DFT results

## a-SiO2 surface at a coverage of 4.1 OH/nm², loss peak (mostly the O-H stretch of OH bonded to Si; the lower in wavenumber of 2 such) in the infrared difference spectrum (after less before, reacting groups only, field normal to the surface, 20 cm-1 line width) of the step O-H* + SiHCl3 → O-SiHCl2* + HCl, 1.5 nm² cell
r2SCAN+rVV10 results
remark: not checked against measurements; one small patch, and a learned potential made the glass; the product may have lower forms
infrared (IR) absorption intensity lost per simulation cell, as for one line of the same height: 5.3 km/mol